[r²SCAN+rVV10] film of TiN(001) on BaWO4(101): spacing = 2.28 Å
[r²SCAN+rVV10] film of Ti(0001) on Ti-terminated Ti2AlC(0001): spacing = 2.52 Å
[r²SCAN+rVV10] Ir(111) on Ta3N5(110) (pseudobrookite structure): spacing = 1.76 Å
[r²SCAN+rVV10] Ni(111) on ZrO2(001) (baddeleyite structure): spacing = 1.39 Å